Q: What does PBEsol+D3(BJ) give for a neutral As vacancy defect (VAs) in Ca2AsH in Cmcm (32-atom supercell, elemental reference states) (remark: doubtful: it includes the strain energy of another functional's geometry)?
A: The formation energy is 4.10 eV.